| Crystal | Space group | Case | experimental value | Theory | Remark | Result |
|---|---|---|---|---|---|---|
| Sc2MnAuC | P4/mmm | - | - | HSE06 | not the ground state | lowest optical phonon at the zone centre (negative if imaginary) 80.50 cm⁻¹ |
| half-Heusler BiHfIr | F4̄3m | - | - | LDA | without LO-TO splitting | highest zone-center phonon 163 cm-1 |
| La4O | Pm-3m | - | - | HSEsol | - | density of states within about 0.2 eV of the Fermi level 0.848 states/eV per atom |
| triclinic InSn | P1̄ | - | - | LDA | - | volume 25.4 Å³/atom |
| YFeC | P4/nmm | - | - | r²SCAN | - | lattice constant a 3.378 Å; lattice constant c 7.745 Å; density 5.891 g/cm³; mean distance to the nearest neighbour 2.216 Å; mean distance from C to its 4 nearest neighbours 1.953 Å |
| trigonal AuLaSb₂Zn | P3m1 | - | - | PET-OMat-S (machine-learned potential) | - | bulk modulus 50 GPa |
| tetragonal NiRh₅ | P4/mmm | - | - | PBEsol | - | lowest optical phonon at the zone centre (negative if imaginary) 100.9 cm⁻¹ |
| rhombohedral GeSiSn₃ | R3m | - | - | r2SCAN+D3(BJ)-ATM | - | formation energy 0.10 eV/atom |
| rhombohedral B₂GeMgO₆ | R3̄ | (112̄0)-plane biaxial strain: +4.5% | - | r²SCAN | - | theoretical band gap 4.82 eV |
| triclinic Ca₂V₂O₇ (calcium pyrovanadate) | P1̄ | (001)-plane biaxial strain: -1% | - | PBEsol | without LO-TO splitting | highest zone-center phonon 933 cm-1 |
| L12 FePd3 | Pm-3m | +4.5% biaxial strain in the (110) plane, other dimensions held | - | SevenNet-l3i5 (machine-learned potential) | - | energy relative to the unstrained cell 77.00 meV/atom; mean in-plane stress, positive in tension 17.42 GPa |
| LaAuN | P4/nmm | - | - | PBEsol | - | formation energy -0.93 eV/atom |
| hexagonal AlCu₆Zn | P6̄m2 | - | - | LDA | doubtful: it includes the strain energy of another functional's geometry | formation energy -0.14 eV/atom |
| cubic AuIn₂ | Fm3̄m | (110)-plane biaxial strain: -0.5% | unstrained AuIn2 (Fm-3m): band gap = 0 eV (a metal, no gap) | AM05 | - | theoretical band gap 0.00 eV |
| orthorhombic HgMgS₂ | Pmn2₁ | in the MgHgSe₂ lattice | - | SevenNet-l3i5 (machine-learned potential) | without LO-TO splitting | highest zone-center phonon 295 cm-1 |
| trigonal CuNiSb₂ | P3̄m1 | (112̄0)-plane biaxial strain: +1% | - | HSE06 | - | lowest optical phonon at the zone centre (negative if imaginary) 105.8 cm⁻¹ |